DFT results

[CCSD(T)//ωB97X-D3(BJ)] the gas-phase dissociative ionization e⁻ + GeMe4 → GeMe3⁺ + CH3 + 2 e⁻ (remark: not checked against measurements): thermochemical threshold energy at 0 K = 9.81 eV
[PBE0-D3(BJ)//ωB97X-D3(BJ)] the gas-phase dissociative electron attachment e⁻ + WCp(CO)(NO) → WCp(CO)⁻ + NO (remark: not checked against measurements; a ground state's spin is unsure): thermochemical threshold energy at 0 K = 2.90 eV
[CCSD(T)//ωB97X-D3(BJ)] Cl-loss channel forming ZrClBr2⁻ in DEA to gaseous ZrCl2Br2 (remark: not checked against measurements; a ground state's spin is unsure): thermochemical threshold energy at 0 K = 3.44 eV
[CCSD(T)//ωB97X-D3(BJ)] the gas-phase dissociative ionization e⁻ + BMe → B⁺ + CH3 + 2 e⁻ (remark: not checked against measurements): thermochemical threshold energy at 0 K = 12.12 eV
[CCSD(T)//ωB97X-D3(BJ)] the gas-phase dissociative ionization e⁻ + RuO3F → RuO3⁺ + F + 2 e⁻ (remark: not checked against measurements; some of this molecule's thresholds have a large triples correction; spin-contaminated): thermochemical threshold energy at 0 K = 13.73 eV
[B2GP-PLYP-D3(BJ)//ωB97X-D3(BJ)] the gas-phase dissociative electron attachment e⁻ + MoO2Cl2(OMe2) → MoOCl2(OMe2)⁻ (as loosely held pieces) + O (remark: not checked against measurements): thermochemical threshold energy at 0 K = 4.66 eV
[ωB97M-V//ωB97X-D3(BJ)] electron ionization of gaseous W(NH2)2 with neutral loss of W(NH2) to leave NH2⁺ and 2 free electrons (remark: not checked against measurements; a ground state's spin is unsure): thermochemical threshold energy at 0 K = 14.95 eV
[CCSD(T)//ωB97X-D3(BJ)] process NHBr2(g) + e⁻ → NBr2(g) + H⁺(g) + 2e⁻ (remark: not checked against measurements): thermochemical threshold energy at 0 K = 17.10 eV
[PBE0-D3(BJ)//ωB97X-D3(BJ)] dipolar dissociation (DD) channel e⁻ + PHCl2 → Cl⁻ + [PHCl]⁺ + e⁻ (gas phase) (remark: not checked against measurements): thermochemical threshold energy at 0 K = 8.99 eV
[CCSD(T)//ωB97X-D3(BJ)] gas-phase dissociative ionization e⁻ + GeMe2(vinyl) → GeMe2 + C2H3⁺ + 2 e⁻ (remark: not checked against measurements; a structure keeps a stray imaginary mode): thermochemical threshold energy at 0 K = 11.10 eV
[CCSD(T)//ωB97X-D3(BJ)] gas-phase formation of a rearranged SiH3O⁺ ion via e⁻ + AlH2(OSiH3) → AlH2 + SiH3O⁺ + 2e⁻ (remark: not checked against measurements): thermochemical threshold energy at 0 K = 12.07 eV
[CCSD(T)//ωB97X-D3(BJ)] gas-phase dissociative ionization e⁻ + Mo(O)EtCl → MoEtCl⁺ + O + 2 e⁻ (remark: not checked against measurements; some of this molecule's thresholds have a large triples correction; a ground state's spin is unsure): thermochemical threshold energy at 0 K = 14.24 eV
[ωB97M-V//ωB97X-D3(BJ)] gas-phase dissociative electron attachment e⁻ + Mo(EtCp)(CO)2(NO) → Mo(EtCp)(CO)2⁻ + NO (remark: not checked against measurements): thermochemical threshold energy at 0 K = 1.64 eV
[ωB97M-V//ωB97X-D3(BJ)] dissociation of an isolated BCl2 molecule into BCl and Cl⁻ upon capture of a free electron (remark: not checked against measurements): thermochemical threshold energy at 0 K = -0.21 eV
[B2GP-PLYP-D3(BJ)//ωB97X-D3(BJ)] H-loss channel forming AsCl2⁻ in DEA to gaseous AsHCl2 (remark: not checked against measurements; a ground state's spin is unsure): thermochemical threshold energy at 0 K = 0.96 eV
[CCSD(T)//ωB97X-D3(BJ)] gas-phase ion-pair formation e⁻ + GeMe2I2 → GeMeI2⁻ + CH3⁺ + e⁻ (remark: not checked against measurements): thermochemical threshold energy at 0 K = 9.93 eV